Formula; Symmetry; Case; Method; Surface formation energy with respect to the bulk and H2 molecules [J m-2]
SiGe; I-4m2; (100) surface, 5.9 Å film, hydrogen-capped; DFT-PBEsol; 0.263
Ge-I; -; (111) facet, 10.0 Å film with H-terminated surfaces; PET-OMAD-S (machine-learned potential); 0.278
beta-SiC; -; (110) facet, 7.7 Å film with H-terminated surfaces; SevenNet-l3i5 (machine-learned potential); -0.155
Si-I; -; (001) facet, 14.9 Å film with H-terminated surfaces; DFT-PBEsol; 0.496